Computed values

[r²SCAN] Ca2RhPd3Sb4 in P-4m2, 121Sb Mössbauer effect: mean IS (vs. InSb) = 0.45 mm/s